Computed values

PET-OMAD-S+D3(BJ) (machine-learned potential) run on ordered InP0.8Sb0.2 (space group Cm, #8) finished: lowest optical phonon frequency at Γ (imaginary shown as negative) = 41.34 cm^-1
PBEsol run on Ga4NP2Sb (space group P3m1, #156), +2% axial strain along [1-100] at fixed cross-section finished: lowest optical phonon frequency at Γ (imaginary shown as negative) = 43.04 cm^-1
rVV10 run on TiPt2S2Se4 (space group P3m1) finished: lowest optical phonon frequency at Γ (imaginary shown as negative) = 26.86 cm^-1
r2SCAN run on Al6P2AsSb3 (space group P3m1), -1.5% biaxial strain in the (11-20) plane finished: lowest optical phonon frequency at Γ (imaginary shown as negative) = 36.62 cm^-1
HSE06 run on Zn2GeO4 (space group Cmmm, #65) finished: lowest optical phonon frequency at Γ (imaginary shown as negative) = 86.76 cm^-1
PBEsol run on TiTa2CN2 (space group P-3m1, #164) finished: lowest optical phonon frequency at Γ (imaginary shown as negative) = 117.7 cm^-1, ab-plane electron-phonon resistivity at 300 K = 24.15 μΩ-cm, phonon-limited electrical resistivity ρc at 300 K = 23.52 μΩ-cm, EPC constant λ = 1.183, electron MFP at 300 K = 2.649 nm
r2SCAN run on strontium tin selenide (Sr2SnSe3) (space group P-3m1, #164) finished: lowest optical phonon frequency at Γ (imaginary shown as negative) = 31.39 cm^-1
r2SCAN run on ordered Zn0.25Hg0.75Se (space group R3m, #160) finished: lowest optical phonon frequency at Γ (imaginary shown as negative) = 17.25 cm^-1
r2SCAN+rVV10 run on lead bismuth oxide (PbBi2O4) (space group R-3m, #166) finished: lowest optical phonon frequency at Γ (imaginary shown as negative) = 36.10 cm^-1
MACE-MPA-0 (machine-learned potential) run on intermetallic LiScPtSn (space group F-43m, #216) finished: lowest optical phonon frequency at Γ (imaginary shown as negative) = 132.1 cm^-1
PET-MAD-S 1.6 (machine-learned potential) run on cesium zinc antimonide (Cs4ZnSb2) (space group R-3m, #166), lattice fixed to that of Fr4ZnSb2 finished: lowest optical phonon frequency at Γ (imaginary shown as negative) = 26.26 cm^-1
PBEsol run on ordered Zn0.25Hg0.75S (space group I-42m, #121) finished: lowest optical phonon frequency at Γ (imaginary shown as negative) = 29.20 cm^-1
HISS run on ordered Sn0.25Ge0.125Si0.625 (space group P-42m, #111) finished: lowest optical phonon frequency at Γ (imaginary shown as negative) = 85.39 cm^-1
PBEsol run on AlB2-type ZrB2 (space group P6/mmm, #191), under +4.5% shear between [0001] and [1-100] finished: lowest optical phonon frequency at Γ (imaginary shown as negative) = 424.1 cm^-1, EPC constant λ = 0.116, electron MFP at 300 K = 49.12 nm
PET-OMat-S (machine-learned potential) run on nickel copper telluride (NiCuTe) (space group F-43m, #216), (001) biaxial strain, ε = -1% finished: lowest optical phonon frequency at Γ (imaginary shown as negative) = 113.2 cm^-1
BLYP run on intermetallic NbAu2 (space group I4/mmm, #139) finished: lowest optical phonon frequency at Γ (imaginary shown as negative) = 112.3 cm^-1
PET-OMat-S (machine-learned potential) run on intermetallic Ni5Sn (space group Cmmm, #65) finished: lowest optical phonon frequency at Γ (imaginary shown as negative) = 132.3 cm^-1
LDA run on CsCl-type TiRu, uniaxial [111] strain of -4.5% finished: lowest optical phonon frequency at Γ (imaginary shown as negative) = 228.6 cm^-1
HSE06 run on ordered Ga0.5Al0.5As (space group R-3m, #166) finished: lowest optical phonon frequency at Γ (imaginary shown as negative) = 66.36 cm^-1
r2SCAN run on intermetallic MnPtNi4 (space group Cmmm, #65), +1.5% axial strain along [100] at fixed cross-section finished: lowest optical phonon frequency at Γ (imaginary shown as negative) = 133.4 cm^-1
MACE-MPA-0 (machine-learned potential) run on intermetallic HfPtPdCu (space group I-4m2, #119), under biaxial strain of +2.4% in the (001) plane, other dimensions fixed finished: lowest optical phonon frequency at Γ (imaginary shown as negative) = 98.39 cm^-1
PBEsol run on ceria (CeO2) (space group Fm-3m), -0.75% uniaxial strain along [001] finished: lowest optical phonon frequency at Γ (imaginary shown as negative) = 282.7 cm^-1
r2SCAN run on In3GaAlN5 (space group R3m), +3% biaxial strain in the (10-10) plane, other dimensions held finished: lowest optical phonon frequency at Γ (imaginary shown as negative) = 61.15 cm^-1
LDA run on intermetallic NbW3 (space group Immm, #71) finished: lowest optical phonon frequency at Γ (imaginary shown as negative) = 152.7 cm^-1